Simulation summary

When Zn$_{2}$Cd$_{2}$MgTe$_{5}$ (11-20) (space group R3m) (6.7-Å-thick slab) is calculated with DFT (PBEsol), the γ$_{surf}$ is 0.31 J/m^2.
We ran PET-OMAD-S (machine-learned potential) on BeNaAs (11-20) (space group P6$_{3}$/mmc) (9.6-Å-thick slab) and found that its γ$_{surf}$ is 0.91 J/m^2.
We ran DFT (PBE) on L12 PtFe$_{3}$ (1 1 1) (space group Pm-3m) (6.5-Å-thick slab) and found that its γ$_{surf}$ is 1.91 J/m^2.
We ran PET-OMat-S (machine-learned potential) on In$_{2}$GaPAs$_{2}$ (1 0 0) (space group I-4m2) (8.4-Å-thick slab) and found that its γ$_{surf}$ is 0.50 J/m^2.